Computed values

1. TiTaMoRh (F-43m), (110) surface, 6.6 Å film: r2SCAN meta-GGA WF 4.58 eV
2. silica (P6322), Mg_Si center, 8.33% Mg: r2SCAN meta-GGA cell parameter a 5.098 Å, length of lattice vector c 8.711 Å, average of the 4 shortest interatomic distances from the doping site 1.914 Å, lattice volume change on a per-atom basis 4.234 %
3. HfZr3C2S2 (P3m1): r2SCAN meta-GGA cell parameter a 3.414 Å, length of lattice vector c 12.15 Å
4. Sr3TaTi2O9 (P-3m1), neutral Ta-on-Sr antisite (site 1 of 2), 45-atom cell: N12 density of states N(E) averaged over approximately EF ± 0.4 eV 0.252 states/eV per atom